First-principles data

When Cd3N2 (space group P6_3/mmc) is calculated with DFT (PBEsol), the C44 is 32.79 GPa, the ν_VRH is 0.381, the longitudinal wave speed c_L in a polycrystal is 4.369 km/s, the polycrystalline transverse sound velocity is 1.914 km/s and the elastic Debye temperature θ_D is 255.3 K.